Simulation summary

Crystal  Space group  Case  Theory  Remark  Computed gap between filled and empty levels [eV]
MoWSe₃Te  P3m1, No. 156  Bi incorporated on the W sublattice (Bi_W), 1-in-4 replacement  LDA  -  0.000
Ga₄TeSe₂S  R3m, No. 160  Cl incorporated on the S sublattice (Cl_S), 1-in-4 replacement  vdW-DF-C09  doubtful: the moment doesn't fit the electron count, so bands are partly filled on this k-mesh  0.000
GaAl5As4Sb2  P1  neutral As-on-Al antisite (site 3 of 5), 24-atom cell  PBEsol  -  0.030
YCuZnP2  P3m1  neutral Cu vacancy, 30-atom cell  LDA  -  0.000
SiSn  Imm2  Bi substituting for Sn (site 3 of 3), under -1.2% of biaxial strain in the (001) plane, 16.7% Bi  RPBE  -  0.000
MoSSe  P3m1  neutral Se vacancy (site 4 of 4), 36-atom cell  optB88-vdW  -  0.190
ST12 Ge  -  substitutional Sb dopant (Sb_Ge) (site 1 of 2), 1-in-24 replacement  optB86b-vdW  -  0.000
ZnHg₃Te₄  P4̄m2, No. 115  Cu incorporated on the Hg sublattice (Cu_Hg) (site 2 of 2), doped with 16.7% copper  LDA  -  0.000
In2GaN3  P3m1  -  MS2  -  0.000
Ga4As3Sb  R3m  neutral Sb vacancy, 32-atom cell  LDA  -  0.000
In3P2As  P3m1  -  PBEsol  -  0.128
Ga₃InAs₄  P4̄3m, No. 215  -  WC  -  0.054